Calculated properties

OScSn (space group P4/nmm, no. 129) by r2SCAN meta-GGA (remark: with most of the surface rearranged) -> contribution of {001} to the surface area of the equilibrium crystal shape (ECS) 0.0 %